{"compound": "NpAs (neptunium monoarsenide)", "space_group": "Fm-3m", "system": "germanium incorporated on the arsenic sublattice, substitution level 1/16", "method": "LDA", "D(E) averaged from about 0.4 eV below to about 0.4 eV above EF [states/eV per atom]": 3.332, "spin polarisation near the Fermi level [%]": 89.41, "total magnetic moment per cell [μ_B]": 59.67, "largest single-site spin moment (m_max) [μ_B]": 3.340}
{"compound": "BaSr₂Ca₄", "space_group": "P3m1", "method": "HISS", "calculated electronic band gap [eV]": 0.00}
{"compound": "half-Heusler TiPtGe", "space_group": "F-43m", "system": "Pd substituting for Ge, 1 in 8", "method": "PBEsol+DMFT", "largest screened d-shell local moment in the paramagnetic phase [μ_B]": 0.124, "largest instantaneous d-shell magnetic moment [μ_B]": 1.580}
{"compound": "V₅Ir", "space_group": "Cmmm", "method": "HSEsol", "calculated electronic band gap [eV]": 0.00}
{"compound": "chalcopyrite CuAlS2", "space_group": "I-42d", "system": "Sb substituting for S, 1 in 16", "method": "SevenNet-0 (machine-learned potential)", "substitution energy [eV]": 2.71}
{"compound": "Ga₂AlBAs₄", "space_group": "R3m", "system": "(11-20) slab, 3.9 Å slab", "method": "HSE06", "calculated electronic band gap [eV]": 2.30}
{"compound": "ScInGaAlO₆", "space_group": "R3", "method": "HSE06", "CBM effective mass [m0]": 0.36}
{"compound": "Pt₃Ag₂", "space_group": "P-3m1", "system": "(0001) slab, 11.8 Å slab", "method": "r2SCAN", "average nearest-neighbour interatomic distance [Å]": 2.766, "z_max − z_min of the slab's atomic positions [Å]": 9.541, "minimum distance between any two atoms [Å]": 2.766}
{"compound": "elpasolite-type K2LiFeF6", "space_group": "Fm-3m", "system": "neutral F interstitial, 30-atom cell, from the pure elements", "method": "HSE06", "remark": "doubtful: it includes the strain energy of another functional's geometry", "defect formation enthalpy ΔHf [eV]": 2.41}
{"compound": "MgAg3", "system": "(0001) film, about 7 Å thick, with Zn for the outermost Ag", "method": "BLYP", "remark": "doubtful", "D(E) averaged from about 0.2 eV below to about 0.2 eV above EF [states/eV per atom]": 0.428}
{"compound": "Mg₂Cd₂Se₃Te", "space_group": "Cm", "system": "neutral selenium vacancy (next to 3 Cd and 1 Mg), 32-atom simulation cell", "method": "B3LYP", "calculated largest energy gap near the Fermi level [eV]": 2.377, "calculated energy gap between occupied and unoccupied states [eV]": 2.377}
{"compound": "TiRhAs", "system": "(110) film, about 8 Å thick (on the ordered crystal's own axes)", "method": "PBEsol", "ionization potential [eV]": 4.23}
{"compound": "Sr₅Pd₂In", "space_group": "Fmmm", "system": "barium incorporated on the strontium sublattice (3-fold site), substitution level 1/20", "method": "r2SCAN", "lattice parameter a [Å]": 11.85, "b-axis lattice constant [Å]": 11.88, "c [Å]": 15.48, "average distance from the impurity site to the 3 nearest atoms [Å]": 3.280, "volumetric strain based on volume per atom [%]": 0.776}
{"compound": "Ti₂Mn₃Si", "space_group": "P6₃/mmc", "system": "neutral manganese vacancy, 36-atom simulation cell", "method": "HSE03", "D(E) averaged from about 0.4 eV below to about 0.4 eV above EF [states/eV per atom]": 0.650}
{"compound": "Ti₃VN₄", "space_group": "Cmmm", "method": "MACE-MPA-0 (machine-learned potential)", "cell volume per atom [Å³ per atom]": 9.2}
{"compound": "Ba2HgO2Br2", "space_group": "C2/m", "system": "(010) surface, 10.6 Å film", "method": "HSE06", "ionization potential [eV]": 5.89}
{"compound": "TaPd₆Bi", "space_group": "P4/mmm", "method": "PBEsol", "D(E) averaged from about 0.4 eV below to about 0.4 eV above EF [states/eV per atom]": 0.555}
{"compound": "Co₄Ni₃", "space_group": "P6₃/m", "system": "(0001) slab, 9.9 Å slab", "method": "HSEsol", "D(E) averaged from about 0.2 eV below to about 0.2 eV above EF [states/eV per atom]": 0.226, "largest single-site spin moment (m_max) [μ_B]": 2.147}
{"compound": "TaSn2S3Se3", "space_group": "P3m1", "method": "HISS", "D(E) averaged from about 0.4 eV below to about 0.4 eV above EF [states/eV per atom]": 0.194}
{"compound": "MnPbTeO₆", "space_group": "P312", "method": "HSE06", "remark": "not the ground state", "formation energy [eV per atom]": -1.30}
{"compound": "Fe₆SiGe₂", "space_group": "P31m", "system": "neutral iron vacancy (13-fold site), 27-atom simulation cell", "method": "r2SCAN", "D(E) averaged from about 0.4 eV below to about 0.4 eV above EF [states/eV per atom]": 0.508, "spin polarisation near the Fermi level [%]": -57.11, "total magnetic moment per cell [μ_B]": 37.23, "largest single-site spin moment (m_max) [μ_B]": 2.754}
{"compound": "Ta₃GeN", "space_group": "Cmcm", "method": "r2SCAN", "D(E) averaged from about 0.4 eV below to about 0.4 eV above EF [states/eV per atom]": 0.399}
{"compound": "TiCoAl2", "space_group": "R-3m", "method": "r2SCAN", "cell volume per atom [Å³ per atom]": 14.6}
{"compound": "TaCo3", "space_group": "P63/mmc", "system": "(0001) surface, 8.2 Å film", "method": "HSE03", "net spin moment [Bohr magnetons per atom]": 0.60}
{"compound": "Cr₂Co", "space_group": "I4/mmm", "system": "(001) slab, 11.1 Å slab", "method": "HSE06", "remark": "doubtful: it includes the strain energy of another functional's geometry", "surface energy σ [J/m2]": 3.87}
{"compound": "TiPtGa", "space_group": "P6₃/mmc", "system": "tantalum incorporated on the titanium sublattice, substitution level 1/12", "method": "PBEsol", "substitution energy [eV]": 0.88}
{"compound": "Cr₂AlC (chromium aluminium carbide)", "space_group": "R3m", "system": "(11-20) slab, 8.4 Å slab", "method": "LDA", "net spin moment [Bohr magnetons per atom]": 0.40}
{"compound": "SrB₂PbO₆", "space_group": "R-3", "system": "neutral oxygen vacancy, 40-atom simulation cell", "method": "DD-RSH-CAM", "calculated energy gap between occupied and unoccupied states [eV]": 3.823}
{"compound": "La₃Sc₂Ge₃", "space_group": "P6₃/mcm", "system": "lutetium incorporated on the scandium sublattice, substitution level 1/8", "method": "MS-B86bl", "D(E) averaged from about 0.4 eV below to about 0.4 eV above EF [states/eV per atom]": 0.974}
{"compound": "InSnBr3", "space_group": "R-3", "system": "(11-20) surface, 7.8 Å film", "method": "r2SCAN", "electron affinity (EA) [eV]": 3.36}
{"compound": "Ca₂Rh", "space_group": "Fm-3m", "system": "(111) slab, 3.9 Å slab", "method": "HSEsol", "remark": "doubtful: it includes the strain energy of another functional's geometry", "surface energy σ [J/m2]": 0.62}
{"compound": "PbClBr", "space_group": "Pnma", "system": "(010) slab, 9.1 Å slab", "method": "PBEsol", "electron affinity (EA) [eV]": 3.64}